* clean Mo(110) surface, intact adsorbed HI, areal coverage of 0.89 per square nanometer: r²SCAN on r²SCAN+rVV10 geometries (remark: at best metastable, as a reacted form is lower) Φ_(surface+adsorbate) 4.16 eV